First-principles data

| Formula | Symmetry | Theory | ΔH$_f$ [eV per atom] |
|---|---|---|---|
| La$_4$Nd$_2$O$_9$ (lanthanum neodymium oxide) | P$\bar{3}$m1, no. 164 | r²SCAN | -3.65 |
| PbCu$_2$GeS$_4$ | P3$_1$21, no. 152 | HSE06 | -0.46 |
| CsCa8Ga8GeTa3Si6O42 | P1 | r2SCANh | -2.85 |
| In$_{11}$CrW$_{12}$O$_{48}$ (indium chromium tungsten oxide) | Fmmm, no. 69 | r2SCAN+U | -2.09 |
| ThCo$_3$ intermetallic | R$\bar{3}$m, no. 166 | r²SCAN | -0.04 |
| HfW$_7$ intermetallic | Im$\bar{3}$m, no. 229 | r²SCAN | 0.02 |
| CsScGaThTe$_2$ | P3m1, no. 156 | r²SCAN | -1.03 |
| Pt$_4$Ga$_3$Ge$_4$ (platinum gallium germanide) | R3m, no. 160 | r²SCAN | -0.42 |